First-principles data

With r²SCAN+U, we obtain for chromium fluoride (CrF₃) [P4₂/mnm] a weak magnetisation μ0M of 0.1 mT. Calculations on gadolinium ruthenium boride (GdRuB₄) [Cmmm] with DFT (r2SCAN) yield a density of 8.11 g/cm³, an energy above competing phases of -47 meV/atom, a cohesive energy of 6.49 eV/atom and a states at Fermi level of 0.16 per eV per atom. With DFT (r2SCAN), we obtain for VTeSe [P2₁/m] a volume of 23.9 Å³/atom. Calculations on potassium titanium ruthenium oxide (K₄TiRuO₆) [Amm2] with DFT (r2SCAN) yield a largest atomic moment of 0.93 μB, a magnetisation of 0.00 T and a lead of parallel spins over the best other order of -13 meV per magnetic atom.